[RPBE+D3] In3P2Sb (space group Imm2), (100) surface, 8.6 Å film (remark: doubtful: it includes the strain energy of another functional's geometry): surface energy = 0.58 J/m²
[DFT (LDA)] AlGaAs₂ (010) surface (space group Cm), thickness t = 6.0 Å: surface energy = 0.82 J/m²
[revPBE] Mg₃ZnO₄ (112̄0) surface (space group P3m1), thickness t = 6.4 Å (remark: doubtful: it includes the strain energy of another functional's geometry): surface energy = 1.29 J/m²
[DFT-PBEsol] TiCuAl₃ (112̄0) surface (space group P3m1), thickness t = 4.2 Å: surface energy = 1.41 J/m²